Simulation summary

With GGA-PBE, we obtain for a (0 1 0) slab of ordered Mg1.5Zn0.5In [P-62m] (19.9 Å thick film) a density of states within about 0.2 eV of the Fermi level of 0.399 states/eV per atom.

With GGA-PBEsol, we obtain for a (001)-oriented slab of In5Ag2 (thickness ≈ 7 Å, indexed as {210} in the underlying cubic cell) a calculated band gap of 0.00 eV.